Calculated properties

bare GaAs(110), F atom (bonded to 2 Ga of the surface) of reacted SF6 (split into F3S (with no bond to the surface) and 3 × F (on Ga)), coverage 0.74 per nm²
functional: HSE06 ΔSCF on r²SCAN+rVV10 geometries
remark: its lab check passed, but had no case like this; other products may be lower
EB(F 1s) (adsorbate-free surface E_vac = 0, calibrated to one experimental line): 689.51 eV

[PdBr(H2O)3]⁺(aq), square-planar geometry, singlet state
functional: B3LYP-D4/C-PCM with no outer waters
max. harmonic vib. freq.: 3786 cm^-1